Simulation summary

compound, space group, system, method, remark, result
gaseous W(NtBu)2(NMe2), -, name: bis(tert-butylimido)(dimethylamido)tungsten, r²SCAN-D4//ωB97X-D3(BJ), not checked against measurements, vertical ionization energy 7.01 eV; adiabatic ionization energy 6.41 eV; vertical electron affinity 0.85 eV; adiabatic electron affinity 1.07 eV; anion vertical detachment energy 1.10 eV
TiN, Fm-3m, "free-standing 4.02 nm thick (100) film, 19 atomic layers", RPBE on rescaled r²SCAN geometries, -, density of states at the Fermi level 0.437 states/(eV atom)
splitting of BBr(g) into atomic boron and atomic bromine, -, -, CCSD(T)//ωB97X-D3(BJ), not checked against measurements, bond dissociation energy at 0 K 4.32 eV
reaction IrH(PF3)4(g) + 1/2 Si2Cl6(g) + H2(g) → IrSi(s) + 4 PF3(g) + 3 HCl(g), -, -, r²SCAN+rVV10//rev-vdW-DF2, "this method missed its lab check, putting depositions too far uphill", electronic reaction energy 3.88 eV; reaction free energy with each gas at 1 bar (200 °C) 0.25 eV; reaction free energy with each gas at 1 bar (300 °C) -0.44 eV; reaction free energy with each gas at 1 bar (400 °C) -1.12 eV